{"formula": "O atom loss from gas-phase Ir(O)H⁻ to give IrH⁻", "xc": "ωB97M-V//ωB97X-D3(BJ)", "remark": "not checked against measurements", "D(0 K) [eV]": 5.42}
{"formula": "gas-phase dissociation Nb(NEt2)2⁺ (rearranged) → Nb(NEt2)⁺ (rearranged) + NEt2", "xc": "ωB97M-V//ωB97X-D3(BJ)", "remark": "not checked against measurements", "D(0 K) [eV]": 3.75}
{"formula": "cleavage of free TiClI⁺ into TiCl and I with the charge retained on the I fragment", "xc": "ωB97M-V//ωB97X-D3(BJ)", "remark": "not checked against measurements; includes a large, rough spin-orbit shift", "D(0 K) [eV]": 5.76}
{"formula": "gas-phase dissociation SnCp⁻ (rearranged) → Sn + Cp⁻", "xc": "ωB97M-V//ωB97X-D3(BJ)", "remark": "not checked against measurements; an atom's spin-orbit lowering may be too small", "D(0 K) [eV]": 1.34}
{"formula": "the gas-phase dissociation SnMe3(NEt2)⁻ → SnMe3⁻ + NEt2", "xc": "ωB97M-V//ωB97X-D3(BJ)", "remark": "not checked against measurements; the ion is at best metastable", "D(0 K) [eV]": 0.62}
{"formula": "gas-phase bond cleavage in AlF2Br⁻ yielding AlF2 + Br⁻", "xc": "ωB97M-V//ωB97X-D3(BJ)", "remark": "not checked against measurements", "D(0 K) [eV]": 2.11}
{"formula": "the gas-phase dissociation ScCp3⁻ → ScCp2⁻ + Cp", "xc": "ωB97M-V//ωB97X-D3(BJ)", "remark": "not checked against measurements; a ground state's spin is unsure", "D(0 K) [eV]": 3.80}
{"formula": "the gas-phase dissociation FeI2(CO)⁺ (rearranged) → FeI2 + CO⁺", "xc": "ωB97M-V//ωB97X-D3(BJ)", "remark": "not checked against measurements; spin-contaminated", "D(0 K) [eV]": 5.78}
{"formula": "gas-phase dissociation Al(iPr)⁺ → Al⁺ + iPr", "xc": "ωB97M-V//ωB97X-D3(BJ)", "remark": "not checked against measurements", "D(0 K) [eV]": 1.13}
{"formula": "gas-phase dissociation SnH2Me⁺ → SnHMe⁺ (rearranged) + H", "xc": "ωB97M-V//ωB97X-D3(BJ)", "remark": "not checked against measurements", "D(0 K) [eV]": 2.07}
{"formula": "gas-phase dissociation GaMe3(NCMe)⁻ → GaMe2(NCMe) + CH3⁻", "case": "NCMe: acetonitrile", "xc": "ωB97M-V//ωB97X-D3(BJ)", "remark": "not checked against measurements", "D(0 K) [eV]": 3.42}
{"formula": "the gas-phase dissociation FeI(CO)4⁺ → FeI(CO)3⁺ + CO", "xc": "ωB97M-V//ωB97X-D3(BJ)", "remark": "not checked against measurements; far from the other functionals; a ground state's spin is unsure", "D(0 K) [eV]": 0.60}
{"formula": "gas-phase bond cleavage in Si(GeH3)F3⁻ yielding Si(GeH3)F2 + F⁻", "xc": "ωB97M-V//ωB97X-D3(BJ)", "remark": "not checked against measurements", "D(0 K) [eV]": 3.55}
{"formula": "dissociation of gas-phase TiCl3(OAc)⁺ into TiCl2(OAc)⁺ and Cl", "xc": "ωB97M-V//ωB97X-D3(BJ)", "remark": "not checked against measurements", "D(0 K) [eV]": 0.93}
{"formula": "gas-phase dissociation TaCl3(OMe)⁻ → TaCl2(OMe) + Cl⁻", "xc": "ωB97M-V//ωB97X-D3(BJ)", "remark": "not checked against measurements; spin-contaminated", "D(0 K) [eV]": 2.27}
{"formula": "gas-phase dissociation SnMe3(CF3)⁺ → SnMe3 + CF3⁺", "xc": "ωB97M-V//ωB97X-D3(BJ)", "remark": "not checked against measurements", "D(0 K) [eV]": 2.97}
{"formula": "gas-phase dissociation ReO2(OMe)⁻ → ReO2 + OCH3⁻", "xc": "ωB97M-V//ωB97X-D3(BJ)", "remark": "not checked against measurements", "D(0 K) [eV]": 5.07}
{"formula": "cleavage of free C2H5F⁺ into CH3CHF and H with the charge retained on the H fragment", "case": "parent molecule: fluoroethane", "xc": "ωB97M-V//ωB97X-D3(BJ)", "remark": "not checked against measurements", "D(0 K) [eV]": 6.30}
{"formula": "the gas-phase dissociation Si(tBu)Cl2⁺ → Si(tBu)Cl⁺ + Cl", "xc": "ωB97M-V//ωB97X-D3(BJ)", "remark": "not checked against measurements", "D(0 K) [eV]": 4.45}
{"formula": "gas-phase dissociation TaCl4(acac)⁺ → TaCl4⁺ + acac", "case": "acac: acetylacetonato", "xc": "ωB97M-V//ωB97X-D3(BJ)", "remark": "not checked against measurements", "D(0 K) [eV]": 2.56}
{"formula": "gas-phase dissociation GeHMeCl2⁻ → GeMeCl2 + H⁻", "xc": "ωB97M-V//ωB97X-D3(BJ)", "remark": "not checked against measurements", "D(0 K) [eV]": 3.42}
{"formula": "removal of one neutral OH fragment from the free Mo(OH)3⁻ ion to leave Mo(OH)2⁻", "xc": "ωB97M-V//ωB97X-D3(BJ)", "remark": "not checked against measurements", "D(0 K) [eV]": 4.34}
{"formula": "MoO⁺ → O⁺ + Mo (gas phase)", "xc": "ωB97M-V//ωB97X-D3(BJ)", "remark": "not checked against measurements; a ground state's spin is unsure", "D(0 K) [eV]": 11.42}
{"formula": "the gas-phase dissociation MoCl3(NEt2)⁺ → MoCl2(NEt2)⁺ (rearranged) + Cl", "xc": "ωB97M-V//ωB97X-D3(BJ)", "remark": "not checked against measurements", "D(0 K) [eV]": 3.47}
{"formula": "gas-phase fragmentation reaction [B(SiH3)2]⁺ → [SiH3]⁺ + B(SiH3)", "xc": "ωB97M-V//ωB97X-D3(BJ)", "remark": "not checked against measurements; a structure keeps a stray imaginary mode", "D(0 K) [eV]": 4.08}
{"formula": "the gas-phase dissociation Ir(MeCp)⁺ → Ir⁺ + MeCp", "xc": "ωB97M-V//ωB97X-D3(BJ)", "remark": "not checked against measurements; includes a large, rough spin-orbit shift; a ground state's spin is unsure", "D(0 K) [eV]": 5.50}
{"formula": "the gas-phase dissociation GeCl2(SMe2)⁺ → GeCl2 + Me2S⁺", "xc": "ωB97M-V//ωB97X-D3(BJ)", "remark": "not checked against measurements", "D(0 K) [eV]": 0.95}
{"formula": "gas-phase fragmentation reaction [MoO2Cl2(OH2)]⁺ → [H2O]⁺ + MoO2Cl2", "xc": "ωB97M-V//ωB97X-D3(BJ)", "remark": "not checked against measurements", "D(0 K) [eV]": 2.41}
{"formula": "H atom loss from gas-phase HSO2⁻ to give SO2⁻", "xc": "ωB97M-V//ωB97X-D3(BJ)", "remark": "not checked against measurements", "D(0 K) [eV]": 2.13}
{"formula": "gas-phase dissociation MoCl4(OiPr)⁻ → MoCl3(OiPr)⁻ + Cl", "xc": "ωB97M-V//ωB97X-D3(BJ)", "remark": "not checked against measurements; far from the other functionals", "D(0 K) [eV]": 3.56}
{"formula": "gas-phase dissociation LaCl2(NMe2)⁺ → LaCl2 + NMe2⁺", "xc": "ωB97M-V//ωB97X-D3(BJ)", "remark": "not checked against measurements; a ground state's spin is unsure; the ion is taken intact, though it has a lower isomer", "D(0 K) [eV]": 5.00}
{"formula": "gas-phase bond cleavage in AsClBr⁻ yielding AsCl + Br⁻", "xc": "ωB97M-V//ωB97X-D3(BJ)", "remark": "not checked against measurements; a ground state's spin is unsure", "D(0 K) [eV]": 1.15}